Calculated properties

Formula  Symmetry  measured  Functional  Result
Cs3Sb2Br9  P-3m1, trigonal  optical gap = 2.3 eV (trigonal)  r2SCAN+rVV10  calculated least direct gap with spin-orbit coupling 1.91 eV
HfOSe  P213, cubic  -  HSE06  calculated band gap 3.40 eV
MnRh2Cu  P4/mmm, tetragonal  -  r2SCAN  absorption of a small sphere in water (400 to 700 nm) 11 μm²/μm³; absorption of a small sphere in water (700 to 1350 nm) 3.9 μm²/μm³
Ti4TaB6  Cmmm, orthorhombic  -  r2SCAN  electrons per atom (filled shells, Ti 3d) 2.8; band centre from the Fermi level (filled shells, Ti 3d) -1.85 eV; electrons per atom (filled shells, Ta 5d) 3.9; band centre from the Fermi level (filled shells, Ta 5d) -4.24 eV; electrons per atom (filled shells, B 2p) 2.6; band centre from the Fermi level (filled shells, B 2p) -4.25 eV